Calculated properties

Formula & Symmetry & System & Theory & Remark & Result \\
\hline
heterostructure of SiO$_2$ on 4H-SiC with (11$\bar{2}$0) substrate orientation & - & O atom (bonded to 2 Si at 1.65 Å with an angle of 123°; 0.6 Å into the amorphous SiO2 from the interface) in a stack & r²SCAN ΔSCF on HSE06 geometries & atoms' shifts narrowly missed their lab check; one small model of the interface & core-level O 1s binding-energy shift (relative to the mean line inside the amorphous SiO2) -0.78 eV \\
(2×2)-O_hcp/Ru(0001) at θ_O = 0.25 & - & O atom (in CO; bonded to C) of the adsorbed product of the step Ru(dmbd)(CO)3 → Ru(dmbd)(CO)2* + CO* (dmbd = 2,3-dimethylbutadiene), coverage 0.99 per nm² & RPBE ΔSCF on r²SCAN+rVV10 geometries & not checked against measurements; the product may have lower forms & core-level O 1s binding-energy shift (relative to O bonded to C in gaseous Ru(dmbd)(CO)3, after adding the adsorbate-free surface's work function) -2.07 eV \\
a-InGaZnO$_4$ at a low density of 4.75 g/cm³ & - & O atom (neighbours Ga at 1.91 Å (which has 4 O), In at 2.14 Å (5 O), Zn at 2.20 Å (3 O), In at 2.21 Å (4 O); 2.54 Å from the defect) at an O vacancy holding one H (charge +1; as H on metal; the missing O was bonded to 1 In, 1 Ga and 2 Zn; nearest metals Zn at 1.7 Å, Zn at 1.9 Å, Ga at 2.2 Å, In at 2.5 Å and Zn at 3.1 Å) & HSE06 ΔSCF on r²SCAN geometries & not checked against measurements; a learned potential made the glass; without the cell's charged background, about 0.2 eV higher per unit of positive charge & core-level O 1s binding-energy shift (relative to its element's mean in the defect-free film) 0.85 eV \\
clean Ir(111) surface & - & O atom (bonded to H, and to 2 Ir of the surface) of intact adsorbed OH, coverage 0.98 per nm² & PBEsol ΔSCF on r²SCAN+rVV10 geometries & not checked against measurements & core-level O 1s binding-energy shift (relative to O bonded to 2 H in gaseous H2O, after adding the adsorbate-free surface's work function) -3.40 eV \\
amorphous mixed oxide of indium, gallium and zinc in the atomic proportions 4:2:3 & - & O atom (neighbours In at 2.10 Å (which has 5 O), In at 2.18 Å (5 O), In at 2.18 Å (5 O), In at 2.52 Å (6 O); 2.43 Å from the defect) at an O vacancy holding two H (charge 0; as two H on metals; the missing O was bonded to 3 In; nearest metals In at 1.9 Å, In at 2.2 Å, In at 2.3 Å, Zn at 2.9 Å and Zn at 3.2 Å) & HSE06 ΔSCF on r²SCAN geometries & not checked against measurements; a learned potential made the glass & core-level O 1s binding-energy shift (relative to its element's mean in the defect-free film) -0.74 eV \\
clean Mo(110) surface & - & O atom (bonded to C, and to 3 Mo of the surface) of intact adsorbed tBuCOOH, coverage 0.89 per nm² & RPBE ΔSCF on r²SCAN+rVV10 geometries & not checked against measurements & core-level O 1s binding-energy shift (relative to O bonded to C in gaseous tBuCOOH, after adding the adsorbate-free surface's work function) -1.47 eV \\
amorphous mixed oxide of indium, gallium and zinc in the atomic proportions 3:1:2 & - & O atom (of a hydroxyl; neighbours Zn at 2.08 Å (which has 5 O), In at 2.27 Å (6 O), In at 2.31 Å (4 O); H at 0.976 Å; 0.98 Å from the defect) at interstitial H (charge -1; as a hydroxyl; nearest metals Zn at 2.3 Å, In at 2.4 Å, In at 2.7 Å, In at 2.8 Å and In at 3.0 Å) & HSE06 ΔSCF on r²SCAN geometries & a learned potential made the glass; metals trap two of the electrons, and in HSE06 such forms are almost never as stable as charge +1; includes a lasting rearrangement of the glass; without the cell's charged background, about 0.2 eV higher per unit of positive charge & core-level O 1s binding-energy shift (relative to its element's mean in the defect-free film) 1.80 eV \\
clean Co(0001) surface & - & O atom (bonded to H and C) of intact adsorbed acetic acid, coverage 1.19 per nm² & r²SCAN ΔSCF on r²SCAN+rVV10 geometries & not checked against measurements & core-level O 1s binding-energy shift (relative to O bonded to H and C in gaseous AcOH, after adding the adsorbate-free surface's work function) -1.44 eV; initial-state part of the O 1s shift (relative to O bonded to H and C in gaseous AcOH, after adding the adsorbate-free surface's work function) 1.94 eV; final-state (screening) part of the O 1s shift (relative to O bonded to H and C in gaseous AcOH, after adding the adsorbate-free surface's work function) -3.38 eV \\
amorphous HfO2 on amorphous Al2O3 & - & O atom (bonded to 1 Al at 1.84 Å and 2 Hf at 2.08 to 2.12 Å; 2.8 Å from the defect's centre; 1.7 Å into the amorphous HfO2 from the interface) at an O vacancy (charge +1; spin moment 1 μB; 3.1 Å into the amorphous HfO2 from the interface) in a stack & r²SCAN ΔSCF on HSE06 geometries & atoms' shifts narrowly missed their lab check; one small model of the interface; the mean of any spin-split line & core-level O 1s binding-energy shift (relative to the same atom without the defect) 0.25 eV \\
SiO$_2$/strained-Si$_{0.75}$Ge$_{0.25}$(110) (in-plane lattice constant of Si) & - & O atom (bonded to 3 Si at 1.77 to 1.81 Å; 1.8 Å from the defect's centre; 3.7 Å into the amorphous SiO2 from the interface) at a Si dangling bond (backed by three O) (charge +1; 4.0 Å into the amorphous SiO2 from the interface) in a stack & r²SCAN ΔSCF on HSE06 geometries & atoms' shifts narrowly missed their lab check; one small model of the interface; atoms move off their sites & core-level O 1s binding-energy shift (relative to the mean line inside the amorphous SiO2 without the defect) 2.62 eV \\
beta-Ga$_2$O$_3$ & C2/m & Li atom occupying a Ga lattice site (LiGa), charge -2, on the Ga site with 6 O at 1.94 to 2.07 Å, atom: O with 2 Ga at 1.79 to 1.87 Å and 1 Li at 2.03 Å, 2.0 Å from the defect & HSE06 ΔSCF on r²SCAN geometries & such values missed their lab check & core-level O 1s binding-energy shift (relative to the same site in the perfect crystal) -1.67 eV; core-level O 1s binding-energy shift (relative to the mean over O's sites in the perfect crystal) -1.90 eV \\
amorphous Al2O3 on amorphous InGaZnO4 & - & O atom (bonded to 1 Zn at 1.93 Å and 3 In at 2.15 to 2.21 Å; 2.5 Å from the defect's centre; 3.1 Å into the amorphous InGaZnO4 from the interface) at an O vacancy with added NH (charge 0; 1.2 Å into the amorphous InGaZnO4 from the interface) in a stack & r²SCAN ΔSCF on HSE06 geometries & atoms' shifts narrowly missed their lab check; one small model of the interface & core-level O 1s binding-energy shift (relative to the same atom without the defect) -0.13 eV \\